DFT results

We ran r2SCAN+rVV10 on a wurtzite-phase Al0.67Sc0.33N (0001) layer between two grounded Si-terminated CoSi2 (111) contacts (8 cation planes thick, ordered alloy with zigzag chains of the rarer cation, fluorite-type CoSi2 strained to fit the film, abrupt single-domain model, polarized from bottom to top, with one N vacancy in the outermost layer at the bottom interface, one per 83 Å², neutral cell, planes counted from the interface that the polarization points away from) (remark: not checked against measurements; an electrode reconstructed) and found that its cation–anion polar displacement along the film normal in cation plane 7 is 0.50 Å and its cation–anion polar displacement along the film normal in cation plane 8 is 0.55 Å.
When FE PbZr0.5Ti0.5O3 (tetragonal, P4mm, (001) orientation) between the Rh-terminated faces of two RhAl(001) electrodes shorted together (16 cation planes thick, ending in (Zr,Ti)O2 below and PbO above, ordered alloy, CsCl-type RhAl strained to fit the film, abrupt single-domain model, polarized away from the top interface, planes counted from the interface that the polarization points away from) is calculated with r2SCAN+rVV10 (remark: not checked against measurements; the electrode is strained by up to 5.2%), the cation–anion polar displacement along the film normal in cation plane 7 is 0.39 Å, the cation–anion polar displacement along the film normal in cation plane 8 is 0.30 Å, the cation–anion polar displacement along the film normal in cation plane 9 is 0.39 Å, the cation–anion polar displacement along the film normal in cation plane 10 is 0.30 Å, the cation–anion polar displacement along the film normal in cation plane 11 is 0.39 Å and the cation–anion polar displacement along the film normal in cation plane 12 is 0.30 Å.
When a shorted capacitor of tetragonal (P4mm) BaTiO3 (001) on SrO-ended SrRuO3(001) and under TiN(001) (17 cation planes thick, ending in TiO2, cubic perovskite SrRuO3 and rock-salt TiN strained to fit the film, abrupt single-domain model, polarized away from the top interface, reached by spontaneous reversal from the opposite polarity, planes counted from the interface that the polarization points away from) is calculated with r2SCAN+rVV10 (remark: not checked against measurements; the top electrode is strained by up to 6.1%), the cation–anion polar displacement along the film normal in cation plane 7 is 0.15 Å, the cation–anion polar displacement along the film normal in cation plane 8 is 0.13 Å, the cation–anion polar displacement along the film normal in cation plane 9 is 0.14 Å, the cation–anion polar displacement along the film normal in cation plane 10 is 0.13 Å, the cation–anion polar displacement along the film normal in cation plane 11 is 0.14 Å and the cation–anion polar displacement along the film normal in cation plane 12 is 0.13 Å.
We ran r2SCAN+rVV10 on a slab of hexagonal wurtzite ZnO(0001) in contact on both sides with the N-terminated surface of short-circuited MoN(0001) electrodes (t = 8 cation planes, MoN (NiAs type) strained to film, abrupt, single-domain, planes numbered along +P) (remark: not checked against measurements; an electrode reconstructed) and found that its cation–anion polar displacement along the film normal in cation plane 7 is 0.62 Å and its cation–anion polar displacement along the film normal in cation plane 8 is 0.68 Å.
When a shorted capacitor of tetragonal (P4mm) BaTiO3 (001) on SrO-ended SrRuO3(001) and under Ir(001) (17 cation planes thick, ending in TiO2, cubic perovskite SrRuO3 and fcc Ir strained to fit the film, abrupt single-domain model, polarized away from the top interface, reached by spontaneous reversal from the opposite polarity, planes counted from the interface that the polarization points away from) is calculated with r2SCAN+rVV10 (remark: not checked against measurements), the cation–anion polar displacement along the film normal in cation plane 7 is 0.13 Å, the cation–anion polar displacement along the film normal in cation plane 8 is 0.11 Å, the cation–anion polar displacement along the film normal in cation plane 9 is 0.13 Å, the cation–anion polar displacement along the film normal in cation plane 10 is 0.11 Å, the cation–anion polar displacement along the film normal in cation plane 11 is 0.13 Å and the cation–anion polar displacement along the film normal in cation plane 12 is 0.11 Å.
We ran r2SCAN+rVV10 on a (001)-oriented polar orthorhombic Hf0.5Zr0.5O2 film (space group Pca2_1) between two short-circuited RuAl(110) electrodes (8 cation planes thick, ordered alloy, CsCl-type RuAl strained to fit the film, abrupt single-domain model, polarization counted from cubic fluorite, with 1 O added for each outermost cation at its top interface, polarized away from the top interface, planes counted from the interface that the polarization points away from) (remark: not checked against measurements; an electrode reconstructed) and found that its cation–anion polar displacement along the film normal in cation plane 7 is 0.30 Å.
We ran r2SCAN+rVV10 on a shorted capacitor of tetragonal (P4mm) BaTiO3 (001) between Pt(001) electrodes (25 cation planes thick, ending in BaO, fcc Pt strained to fit the film, abrupt single-domain model, planes counted from the interface that the polarization points away from) (remark: not checked against measurements) and found that its cation–anion polar displacement along the film normal in cation plane 7 is 0.14 Å, its cation–anion polar displacement along the film normal in cation plane 8 is 0.16 Å, its cation–anion polar displacement along the film normal in cation plane 9 is 0.14 Å, its cation–anion polar displacement along the film normal in cation plane 10 is 0.15 Å, its cation–anion polar displacement along the film normal in cation plane 11 is 0.14 Å and its cation–anion polar displacement along the film normal in cation plane 12 is 0.15 Å.
When a wurtzite ZnO(0001) capacitor with short-circuited Ag(111) electrodes (thickness 8 cation planes, fcc-Ag strained in plane to the ferroelectric, atomically sharp interfaces, monodomain, plane index increasing along P) is calculated with r2SCAN+rVV10 (remark: not checked against measurements), the cation–anion polar displacement along the film normal in cation plane 7 is 0.62 Å and the cation–anion polar displacement along the film normal in cation plane 8 is 0.67 Å.